Simulation summary

We ran r²SCAN+rVV10 on Ge4Te3Se in R3m and found that its mean on site force constant (Ge) is 64 N/m, its mean on site force constant (Te) is 77 N/m and its mean on site force constant (Se) is 79 N/m.

We ran r²SCAN+U on NiO$_{6}$Pt$_{2}$Zn in #65 and found that its isochoric specific heat at 298 K is 0.293 J/(g K).

When Ba$_{2}$O$_{6}$TeZn in #225 is calculated with DFT (r2SCAN) (remark: without LO-TO splitting), the top optical phonon is 697 cm-1.

We ran DFT (r2SCAN) on Sr2YRuO6 in P21/c and found that its highest phonon frequency is 758 cm-1, its mean phonon frequency is 307 cm-1, its Debye temperature of the mean phonon frequency is 589 K, its widest phonon gap is 119 cm-1, its zero point energy is 57.1 meV/atom and its isochoric specific heat at 298 K is 0.439 J/(g K).

We ran DFT (r2SCAN) on InIrO$_{4}$ in #14 and found that its mean phonon frequency is 377 cm-1, its Debye temperature of the mean phonon frequency is 723 K, its widest phonon gap is 45 cm-1, its zero point energy is 70.1 meV/atom and its isochoric specific heat at 298 K is 0.300 J/(g K).

When CZTS in #82 is calculated with DFT (r2SCAN), the strongest infrared line is 248 cm-1, the strongest infrared line's intensity is 498 km/mol, the total infrared intensity is 1754 km/mol and the highest polar longitudinal frequency is 358 cm-1.

We ran HSE06+SOC on electrons in rubidium tetrafluoroaluminate in #127 and found that its Seebeck coefficient at 600 K (doping 1e+18 per cm³) is -492 μV/K, its Seebeck coefficient at 600 K (doping 1e+19 per cm³) is -297 μV/K and its Seebeck coefficient at 600 K (doping 1e+20 per cm³) is -123 μV/K.

When Ag2ZnGeTe4 in I-4 is calculated with r²SCAN+rVV10 and r²SCAN, the mean electronic permittivity is 11.76.